With PET-OMat-S (machine-learned potential), we obtain for ScTiPd2 (P4/mmm) a volume of 17.2 Å³/atom. Calculations on BaIn5 (P6/mmm) with DFT-LDA yield a calculated energy band gap of 0.00 eV. Calculations on Cs3KPt2H4 (P-4m2) with WC yield a volume of 27.3 Å³/atom. Calculations on RhCu2Ga (P4/mmm) with HSE06 hybrid DFT (remark: doubtful: it includes the strain energy of another functional's geometry) yield a formation energy per atom of -0.42 eV per atom. Calculations on PtAuAl2 (Fm-3m) with vdW-DF-cx yield a formation energy per atom of -0.59 eV per atom. With DFT (PBEsol), we obtain for Nb2W3Mo4 (P-3m1) ((0001) biaxial strain, ε = -1%) a volume of 15.7 Å³/atom. Calculations on NaMgPO4 (I-4) (at 20 GPa) with HSE06 hybrid DFT (remark: without LO-TO splitting) yield a highest phonon wavenumber at q = 0 (without LO–TO splitting) of 1150 cm^-1. With HSE06 hybrid DFT, we obtain for Zr2TiAu (P4/mmm) (in the Zr2TiCu lattice) a calculated energy band gap of 0.00 eV. With r2SCAN meta-GGA, we obtain for Ta2SiP3 (P-4m2) an intrinsic resistivity at 300 K of 31.6 μΩ-cm. With RPA@r2SCAN, we obtain for InBiSe2 (R3m) a formation energy per atom of -0.39 eV per atom. Calculations on Cs3RbAu2P2 (Pm) ((001) biaxial strain, ε = -3%) with HSE06 hybrid DFT yield a calculated energy band gap of 1.22 eV. With DFT (PBEsol), we obtain for Sb3Al2P3As2 (Imm2) a volume of 25.6 Å³/atom.